DFT results

SiC (P63mc), N on C's site at the C core of the Frank partial of vacancy type, 4H polytype, Burgers vector 1/4[0001], line along ⟨11-20⟩, fault plane (0001), lowest core structure found, one defect per 12.3 Å of line by r²SCAN → nearest-neighbour distance of N in the bulk, charge state +1 1.91 Å, Löwdin atomic charge on N in the bulk (q = +1) -0.87 e
gallium arsenide (No. 216), N_As substitutional defect at a 30° Shockley partial with As core, Burgers vector 1/6⟨112⟩, line along ⟨110⟩, glide plane (111), core structure: glide set, with its core atoms paired along the line, one defect per 16.0 Å of line by r²SCAN → shortest interatomic distance to N at the core in charge state -2 1.89 Å, Löwdin charge on N at the dislocation core in charge state -2 -0.81 e, separation between the most favourable binding site and the centre of the dislocation core in charge state -2 1.1 Å, percentage excess in Voronoi volume, in the pristine core, at its preferred site in charge state -2 5.3 %